Computed values

compound  space group  case  method  remark  result
one Na atom on free-standing monolayer h-BN with a four-atom hole (one B and its three neighbours)  -  -  RPBE on r²SCAN+rVV10 geometries  the same calculation in r2SCAN+rVV10 missed its lab check  maximum binding energy over all sites, relative to the free atom (positive = bound) 0.29 eV; relative energy of the permeation transition state (reference: isolated atom) 0.37 eV; lowest-energy-site energy with respect to an adatom on the pristine monolayer -0.31 eV; transition-state energy for passing through the sheet, relative to an adatom on the pristine sheet 0.35 eV
single Na atom on freestanding 1T-TiS2 monolayer with one S vacancy in the top S layer  -  -  r²SCAN+rVV10  this method missed its lab check  maximum binding energy over all sites, relative to the free atom (positive = bound) 3.02 eV; relative energy of the permeation transition state (reference: isolated atom) 0.97 eV; adsorption energy at the most stable site relative to bulk Na, negative if more stable than the bulk -1.88 eV; energy relative to bulk Na at the transition state for passing through 2.10 eV; lowest-energy-site energy with respect to an adatom on the pristine monolayer 0.04 eV; transition-state energy for passing through the sheet, relative to an adatom on the pristine sheet 4.03 eV
one Ni atom on free-standing monolayer h-BN with a six-atom hole (one ring) whose 6 rim atoms each carry one H  -  -  rev-vdW-DF2 on r²SCAN+rVV10 geometries  the same calculation in r2SCAN+rVV10 missed its lab check; the atom pulls one of the sheet's from its place  maximum binding energy over all sites, relative to the free atom (positive = bound) 1.82 eV; relative energy of the permeation transition state (reference: isolated atom) -1.25 eV; lowest-energy-site energy with respect to an adatom on the pristine monolayer -0.71 eV; transition-state energy for passing through the sheet, relative to an adatom on the pristine sheet -0.14 eV
Cu  Fm-3m  pair of substitutional tungsten (replacing copper) and interstitial nitrogen atoms, supercell of 108 sites, pair distance 3.15 Å, 3 shared host neighbours, N with 6 neighbouring Cu  DFT-r2SCAN  not checked against measurements  pair binding energy (positive when binding is favorable) -0.174 eV
single Rh atom on freestanding 1T-ZrS2 monolayer with one S vacancy in the top S layer  -  -  HSE06+rVV10 on r²SCAN+rVV10 geometries  the same calculation in r2SCAN+rVV10 missed its lab check  maximum binding energy over all sites, relative to the free atom (positive = bound) 5.40 eV; relative energy of the permeation transition state (reference: isolated atom) -3.64 eV; lowest-energy-site energy with respect to an adatom on the pristine monolayer -1.18 eV; transition-state energy for passing through the sheet, relative to an adatom on the pristine sheet 0.57 eV
lone titanium (Ti) atom on free-standing monolayer h-BN with a six-atom vacancy (one ring) singly H-terminated at each of 6 rim atoms  -  -  rev-vdW-DF2 on r²SCAN+rVV10 geometries  the same calculation in r2SCAN+rVV10 missed its lab check  maximum binding energy over all sites, relative to the free atom (positive = bound) 0.94 eV; lowest-energy-site energy with respect to an adatom on the pristine monolayer -0.03 eV
one W atom on free-standing monolayer 1H-MoS2 with a 21.8° tilt boundary of pentagons and heptagons, with S-S bonds  -  -  rev-vdW-DF2 on r²SCAN+rVV10 geometries  the same calculation in r2SCAN+rVV10 missed its lab check  maximum binding energy over all sites, relative to the free atom (positive = bound) 9.51 eV; lowest-energy-site energy with respect to an adatom on the pristine monolayer -7.37 eV
one Ca atom on a free-standing trigonal-prismatic (1H) MoSe2 monolayer missing one Se atom from its upper face  -  -  HSE06+rVV10 on r²SCAN+rVV10 geometries  the same calculation in r2SCAN+rVV10 missed its lab check  maximum binding energy over all sites, relative to the free atom (positive = bound) 4.06 eV; relative energy of the permeation transition state (reference: isolated atom) 1.31 eV
one Sn atom on free-standing graphene with a four-atom hole (one C and its three neighbours)  -  -  HSE06+rVV10 on r²SCAN+rVV10 geometries  the same calculation in r2SCAN+rVV10 missed its lab check  maximum binding energy over all sites, relative to the free atom (positive = bound) 2.44 eV; lowest-energy-site energy with respect to an adatom on the pristine monolayer -1.98 eV
Rh  Fm-3m  interstitial C-C pair, 108-site cell, pair separation 4.67 Å, no common host neighbours, 6 Rh neighbours per C  DFT-r2SCAN  not checked against measurements  pair binding energy (positive when binding is favorable) -0.029 eV
one Rh atom on free-standing pristine graphene, at 6% biaxial tension  -  -  r²SCAN+rVV10  this method missed its lab check  maximum binding energy over all sites, relative to the free atom (positive = bound) 2.04 eV; relative energy of the permeation transition state (reference: isolated atom) 1.73 eV; adsorption energy at the most stable site relative to bulk Rh, negative if more stable than the bulk 3.75 eV; energy relative to bulk Rh at the transition state for passing through 7.51 eV
one Si atom on free-standing graphene with a six-atom hole (one ring) whose 6 rim atoms are replaced by N  -  -  r²SCAN+rVV10  barely checked against measurements  atomic binding energy at the strongest binding site (free-atom reference, exothermic positive) 5.08 eV
single Ti atom on freestanding monolayer 1H-MoTe2 with a V_Mo defect  -  -  r²SCAN+rVV10  this method missed its lab check  maximum binding energy over all sites, relative to the free atom (positive = bound) 9.38 eV; adsorption energy at the most stable site relative to bulk Ti, negative if more stable than the bulk -4.50 eV; lowest-energy-site energy with respect to an adatom on the pristine monolayer -7.56 eV
Al  Fm-3m  pair of substitutional silicon (replacing aluminum) and interstitial nitrogen atoms, pair at 1.78 Å in a cell of 108 lattice sites, no bridging host atoms, 3 Al in the first shell of N  RPBE on rescaled r²SCAN geometries  not checked against measurements; takes r2SCAN's k-mesh correction, which is too large for this functional  pair binding energy (positive when binding is favorable) -0.114 eV
lone Sn atom on a one-layer-thick, defect-free h-BN membrane without a substrate  -  -  r²SCAN+rVV10  this method missed its lab check  maximum binding energy over all sites, relative to the free atom (positive = bound) 0.56 eV; relative energy of the permeation transition state (reference: isolated atom) 8.25 eV; adsorption energy at the most stable site relative to bulk Sn, negative if more stable than the bulk 2.84 eV; energy relative to bulk Sn at the transition state for passing through 11.64 eV
Sc single atom + V_Se(top) + V_Se(bottom), same column, in free-standing 1H-WSe2 monolayer  -  -  HSE06+rVV10 on r²SCAN+rVV10 geometries  the same calculation in r2SCAN+rVV10 missed its lab check  maximum binding energy over all sites, relative to the free atom (positive = bound) 4.15 eV; relative energy of the permeation transition state (reference: isolated atom) -1.72 eV; lowest-energy-site energy with respect to an adatom on the pristine monolayer -2.96 eV; transition-state energy for passing through the sheet, relative to an adatom on the pristine sheet -0.54 eV